BaZn2AlGe in Imm2 was studied in r2SCAN, where its enthalpy of formation equals -0.38 eV atom⁻¹. HfTaFe2 in Fm-3m was studied in r2SCAN, where its enthalpy of formation equals -0.08 eV atom⁻¹. Within r2SCAN+rVV10, C13H14N2O6 in P1 is found to have an enthalpy of formation of -0.32 eV atom⁻¹. Hg3O2Cl2 in P21/c was studied in r2SCAN, where its enthalpy of formation equals -0.58 eV atom⁻¹.